Computed values

bare (110) surface of RuAl, ordered monolayer of the carboxylic acid C13H23F3O2 (R-COOH → RCOO* + ½ H2, R = 12,12,12-trifluorododecyl), packing density 3.99 molecules/nm², 1 per supercell
functional: optB88-vdW on rev-vdW-DF2 geometries
remark: not checked against measurements; r2SCAN+rVV10's magnetism here may be an artefact; noisy by about 0.05 eV
work function of the bare surface: 4.92 eV

bare (111)-oriented iridium surface, ordered monolayer of the thiol C10H5F17S (R-SH → RS* + ½ H2, R = 1H,1H,2H,2H-perfluorodecyl), packing density 2.24 molecules/nm², 1 per supercell
functional: BEEF-vdW on rev-vdW-DF2 geometries
remark: not checked against measurements
work function of the bare surface: 5.72 eV

bare (111)-oriented aluminum surface, ordered monolayer of the alcohol C10H5F17O (R-OH → RO* + ½ H2, R = 1H,1H,2H,2H-perfluorodecyl), packing density 2.42 molecules/nm², 1 per supercell
functional: BEEF-vdW on rev-vdW-DF2 geometries
remark: not checked against measurements
work function of the bare surface: 4.27 eV

bare (110)-oriented tantalum surface, ordered monolayer of the carboxylic acid C7HF5O2 (R-COOH → RCOO* + ½ H2, R = pentafluorophenyl), packing density 4.35 molecules/nm², 2 per supercell
functional: rev-vdW-DF2
remark: not checked against measurements
work function of the bare surface: 4.99 eV

bare (110) surface of RuO2, ordered monolayer of the thiol C4H10S (R-SH → RS* + H*, R = butyl, H* on a surface anion), packing density 3.4 molecules/nm², 2 per supercell
functional: BEEF-vdW on rev-vdW-DF2 geometries
remark: not checked against measurements; r2SCAN+rVV10's magnetism here may be an artefact
work function of the bare surface: 5.78 eV

bare Pt(111), ordered monolayer of the amine C10H6F17N (R-NH2 → RNH2*, R = 1H,1H,2H,2H-perfluorodecyl), 3 molecules per nm², 1 per cell
functional: optB88-vdW on rev-vdW-DF2 geometries
remark: not checked against measurements; noisy by about 0.05 eV
work function of the bare surface: 5.99 eV